DFT results

Within DFT-PBEsol, a CuInP₂S₆ monolayer (CuInP₂S₆-type) (uniform polarization reversal at fixed lattice) (remark: not checked against measurements) is found to have a switching barrier of 217.45 meV per 10-atom cell. a CuInP2S6-type monolayer of CuInP2Se6 (uniform polarization reversal at fixed lattice) was studied in DFT (LDA) (remark: not checked against measurements), where its switching barrier equals 55.05 meV per 10-atom cell.